- α-Al2O3 in R-3c, rhombohedral, Cl-Ge pair (Cl_{O}–Ge_{Al}), charge 0, atom: Cl with 3 Al at 2.13 to 2.24 Å, 1 Ge at 2.46 Å and 5 O at 2.70 to 2.74 Å, part of the defect: PBEsol ΔSCF on r2SCAN geometries (remark: such values missed their lab check, which had only other elements) Cl 2p core-level binding energy shift relative to substitutional Cl on the O site in charge state +1 -0.98 eV